| Crystal | Symmetry | System | Theory | Remark | Result |
|---|---|---|---|---|---|
| tetragonal sodium chromium oxide Na3CrO4 | I-42m, no. 121 | (1 0 0) facet, 5.0 Å thick layer | PBEsol+DMFT | - | largest long-lived d-shell local moment in the paramagnetic state 0.964 Bohr magnetons; largest instantaneous d-shell magnetic moment 1.780 Bohr magnetons |
| monoclinic FeIr2Ni8 intermetallic | C2/m, no. 12 | - | PBEsol+DMFT | - | largest long-lived d-shell local moment in the paramagnetic state 2.559 Bohr magnetons; largest instantaneous d-shell magnetic moment 2.776 Bohr magnetons |
| orthorhombic chromium nickel germanide CrNiGe | Cmcm, no. 63 | neutral V_Ge, 24-atom simulation cell | PBEsol+DMFT | - | largest long-lived d-shell local moment in the paramagnetic state 3.123 Bohr magnetons; largest instantaneous d-shell magnetic moment 3.463 Bohr magnetons |
| monoclinic NiCo intermetallic | P2/m, no. 10 | - | PBEsol+DMFT | - | largest long-lived d-shell local moment in the paramagnetic state 1.020 Bohr magnetons; largest instantaneous d-shell magnetic moment 1.688 Bohr magnetons; effective mass enhancement 2.490 |
| orthorhombic Mn1 N4 P1 Zn2 | Fmm2, no. 42 | Ge_P, 1 in every 4 substituted | PBEsol+DMFT | - | largest long-lived d-shell local moment in the paramagnetic state 3.981 Bohr magnetons; largest instantaneous d-shell magnetic moment 4.083 Bohr magnetons |
| tetragonal YRh4NiGa2 intermetallic | P4/mmm, no. 123 | neutral Rh_Ni, 32-atom simulation cell | PBEsol+DMFT | - | largest long-lived d-shell local moment in the paramagnetic state 0.629 Bohr magnetons; largest instantaneous d-shell magnetic moment 1.280 Bohr magnetons |
| cubic cobalt | Fm-3m, no. 225 | - | PBEsol+DMFT | - | largest long-lived d-shell local moment in the paramagnetic state 0.738 Bohr magnetons; largest instantaneous d-shell magnetic moment 1.615 Bohr magnetons |
| tetragonal iron iridium gallium germanide Fe4Ir2GaGe | P-4m2, no. 115 | neutral V_Ga, 32-atom simulation cell | PBEsol+DMFT | - | largest long-lived d-shell local moment in the paramagnetic state 2.574 Bohr magnetons; largest instantaneous d-shell magnetic moment 2.786 Bohr magnetons |
| tetragonal vanadium tantalum oxide VTaO4 | I-4m2, no. 119 | neutral v_V, 30-atom simulation cell | PBEsol+DMFT | - | largest long-lived d-shell local moment in the paramagnetic state 1.227 Bohr magnetons; largest instantaneous d-shell magnetic moment 1.715 Bohr magnetons |
| hexagonal Zr2TiAl3 intermetallic | P63/mmc, no. 194 | (10-10) facet, 4.7 Å thick layer | PBEsol+DMFT | - | largest long-lived d-shell local moment in the paramagnetic state 0.343 Bohr magnetons; largest instantaneous d-shell magnetic moment 1.690 Bohr magnetons; effective mass enhancement 1.101 |
| monoclinic manganese metagermanate | C2/c, no. 15 | (0 0 1) facet, 10.3 Å thick layer | PBEsol+DMFT | not the ground state | largest long-lived d-shell local moment in the paramagnetic state 4.878 Bohr magnetons; largest instantaneous d-shell magnetic moment 4.891 Bohr magnetons |
| ZrNbVN | P4mm | - | PBEsol+DMFT | - | largest long-lived d-shell local moment in the paramagnetic state 0.489 Bohr magnetons; largest instantaneous d-shell magnetic moment 1.934 Bohr magnetons; effective mass enhancement 1.286 |
| NiCu4 intermetallic | - | thin (110)-oriented layer, film thickness ~8 Å, {210}-oriented with respect to the parent cubic axes, Ru in place of the outermost Cu | PBEsol+DMFT | - | largest long-lived d-shell local moment in the paramagnetic state 1.386 Bohr magnetons; largest instantaneous d-shell magnetic moment 1.918 Bohr magnetons; effective mass enhancement 2.638 |
| monoclinic cobalt platinum selenide CoPtSe4 | C2/m, no. 12 | ultrathin sheet, 2 monolayers | PBEsol+DMFT | - | largest long-lived d-shell local moment in the paramagnetic state 0.145 Bohr magnetons; largest instantaneous d-shell magnetic moment 1.341 Bohr magnetons; effective mass enhancement 1.114 |
| orthorhombic magnesium vanadium oxide Mg2VO3 | Immm, no. 71 | S_O (site 2 of 2), 1 in every 18 substituted | PBEsol+DMFT | - | largest long-lived d-shell local moment in the paramagnetic state 2.911 Bohr magnetons; largest instantaneous d-shell magnetic moment 2.985 Bohr magnetons |
| trigonal As2 C2 Hf3 V1 | P3m1, no. 156 | - | PBEsol+DMFT | - | largest long-lived d-shell local moment in the paramagnetic state 0.250 Bohr magnetons; largest instantaneous d-shell magnetic moment 1.842 Bohr magnetons |
| tetragonal Cu2 Se1 Te1 | I-42d, no. 122 | - | PBEsol+DMFT | - | largest long-lived d-shell local moment in the paramagnetic state 0.012 Bohr magnetons; largest instantaneous d-shell magnetic moment 0.421 Bohr magnetons; effective mass enhancement 1.009 |
| cubic WCrFeAl intermetallic | F-43m, no. 216 | (1 1 0) facet, 4.1 Å thick layer | PBEsol+DMFT | - | largest long-lived d-shell local moment in the paramagnetic state 2.217 Bohr magnetons; largest instantaneous d-shell magnetic moment 2.844 Bohr magnetons |
| tetragonal manganese aluminum silicide Mn4Al13Si4 | I-4m2, no. 119 | Fe_Mn, 1 in every 8 substituted | PBEsol+DMFT | - | largest long-lived d-shell local moment in the paramagnetic state 0.434 Bohr magnetons; largest instantaneous d-shell magnetic moment 1.903 Bohr magnetons |
| LaMn2B2 | Fmmm | - | PBEsol+DMFT | - | largest long-lived d-shell local moment in the paramagnetic state 0.930 Bohr magnetons; largest instantaneous d-shell magnetic moment 2.129 Bohr magnetons; effective mass enhancement 1.964 |
| tetragonal Co2PdNi intermetallic | I-4m2, no. 119 | (1 0 0) facet, 3.6 Å thick layer | PBEsol+DMFT | - | largest long-lived d-shell local moment in the paramagnetic state 1.849 Bohr magnetons; largest instantaneous d-shell magnetic moment 1.956 Bohr magnetons |
| tetragonal As1 La1 Ni1 Rh1 Sn1 | P4/nmm, no. 129 | (1 0 0) facet, 4.3 Å thick layer | PBEsol+DMFT | - | largest long-lived d-shell local moment in the paramagnetic state 0.081 Bohr magnetons; largest instantaneous d-shell magnetic moment 1.197 Bohr magnetons; effective mass enhancement 1.127 |
| orthorhombic TaCo5 intermetallic | Cmmm, no. 65 | - | PBEsol+DMFT | - | largest long-lived d-shell local moment in the paramagnetic state 0.553 Bohr magnetons; largest instantaneous d-shell magnetic moment 1.540 Bohr magnetons |
| tetragonal thulium nickel phosphide TmNi2P2 | I4/mmm, no. 139 | (1 0 0) facet, 3.8 Å thick layer | PBEsol+DMFT | - | largest long-lived d-shell local moment in the paramagnetic state 0.039 Bohr magnetons; largest instantaneous d-shell magnetic moment 0.968 Bohr magnetons; effective mass enhancement 1.121 |